omega-WB2 / r²SCAN+rVV10 / heat of formation -0.34 eV atom⁻¹
Si31Bi [I-43m] / DFT (r2SCAN) / heat of formation 0.05 eV atom⁻¹
Zn16PoS15 [I-43m] / DFT (r2SCAN) / heat of formation -0.92 eV atom⁻¹
Au2HfAl [Fm-3m] / r²SCAN+rVV10 / heat of formation -0.52 eV atom⁻¹
Ga27BiAs26 [F-43m] / DFT (r2SCAN) / heat of formation -0.43 eV atom⁻¹
YCu31 [Pm-3m], spin-paired calculation / DFT (r2SCAN) / heat of formation 0.03 eV atom⁻¹
ThMg2Ge2 [P4/mmm] / DFT (r2SCAN) / heat of formation -0.53 eV atom⁻¹
Y2Ir2Al [Immm] / DFT (r2SCAN) / heat of formation -1.00 eV atom⁻¹
CuMg26O27 [I4/mmm] / hybrid DFT (HSE06) / heat of formation -2.71 eV atom⁻¹
Ba2AgO2Br [R-3m] / r²SCAN+rVV10 / heat of formation -2.17 eV atom⁻¹
BaIr2Ge2 [I4/mmm] / r²SCAN+rVV10 / heat of formation -0.69 eV atom⁻¹
Ga15AlN16 [P3m1] / r²SCANh / heat of formation -0.74 eV atom⁻¹
Mg26ZnO27 [Fm-3m] / DFT (r2SCAN) / heat of formation -2.95 eV atom⁻¹
Ce2SbTe [P4/mmm] / r²SCAN+rVV10 / heat of formation -1.56 eV atom⁻¹
Ca2MgIr2 [Immm], no spin / DFT (r2SCAN) / heat of formation -0.42 eV atom⁻¹
CaIr2Si2 [I4/mmm] / r²SCAN+rVV10 / heat of formation -1.01 eV atom⁻¹